Compound & Space group & System & experiment & Theory & Result \\
\hline
Mg$_2$Ni$_3$O$_8$ & C2/m, No. 12 & no spin & - & r²SCAN+U & E$_f$ -1.29 eV per atom \\
CsCaCl3 & Cmcm & - & CsCaCl3 (Pm-3m): density 2.9 g/cm³ & r²SCAN+rVV10 & density 3.07 g cm⁻³; atomization energy per atom 4.03 eV per atom \\
LiMnO$_2$Rb & C2/m, No. 12 & - & - & DFT (r2SCAN) & E$_f$ -1.73 eV per atom \\
AgF$_6$V & R$\bar{3}$, No. 148 & - & - & HSE06 under pressure (with r²SCAN's cells and pressures) & change in the lowest direct HSE06 energy gap per unit volumetric strain 0.94 eV \\